Formula & Space group & Theory & Result \\
\hline
NaAl(CO3)2 & R-3 & DFT-HSE06 & magnetic moment per atom 0.00 μ_B/atom \\
barium mercury oxide BaHgO$_2$ & R-3m & DFT-r2SCAN & calculated density 6.44 g cm⁻³; formation energy with respect to competing phases -171 meV atom⁻¹; cohesive energy 3.82 eV atom⁻¹ \\